Computed values

## SrCdOSe (P6$_{3}$mc)
r2SCAN+rVV10 results
average electron effective mass: 0.21 m_0

## Lu$_{3}$ScS$_{8}$ (P1)
DFT (PBEsol) results
average electron effective mass: 0.40 m_0

## H$_{2}$InBr$_{5}$ (P1)
rVV10 results
average electron effective mass: 0.52 m_0

## ZnCd$_{2}$C$_{3}$N$_{6}$ (C2/m)
DFT (r2SCAN) results
remark: doubtful
average electron effective mass: 0.70 m_0

## Ra$_{4}$S$_{3}$O (C2/m)
HISS results
remark: doubtful
average electron effective mass: 0.58 m_0

## BaLiN (I4mm)
DFT (r2SCAN) results
average electron effective mass: 0.28 m_0

## BiSb3Se6 (Cm)
SCAN+rVV10 results
remark: doubtful: the gap is so narrow that the bands may be inverted
average electron effective mass: 0.13 m_0

## Sr$_{3}$S$_{2}$Te (P-3m1)
DFT (r2SCAN) results
average electron effective mass: 0.40 m_0

## Al4InP4Sb (I-4)
HISS results
remark: doubtful
average electron effective mass: 0.32 m_0

## SrB$_{2}$Se$_{4}$ (Cccm)
DFT (r2SCAN) results
average electron effective mass: 0.52 m_0

## MgCdZn$_{5}$S$_{7}$ (R3m)
SCAN+rVV10 results
average electron effective mass: 0.20 m_0

## ordered CuAl$_{0.5}$Ga$_{0.5}$Cl$_{4}$ (C2)
SOGGA results
average electron effective mass: 0.54 m_0

## Au$_{3}$TaSe$_{2}$Te$_{2}$ (Cmm2)
DFT (r2SCAN) results
average electron effective mass: 0.25 m_0

## BaSbAsO$_{6}$ (P312)
mBJ results
average electron effective mass: 0.62 m_0

## AcZn$_{2}$PN$_{4}$ (I-42m)
PBEsol+SOC results
average electron effective mass: 0.25 m_0

## K2InBiI6 (R-3)
DFT (r2SCAN) results
average electron effective mass: 0.31 m_0